DFT results

NiSi2P3 (space group Imm2), +3% uniaxial strain along [100], other dimensions held | r²SCAN | DOS within ~0.2 eV of E_F 0.264 states/eV per atom | uniaxial stress (+ tensile, − compressive) 5.331 GPa
LaCoAl (space group C2/m) | r²SCAN | DOS within ~0.2 eV of E_F 0.632 states/eV per atom | direction-averaged ρλ 21.20 10⁻¹⁶ Ω m²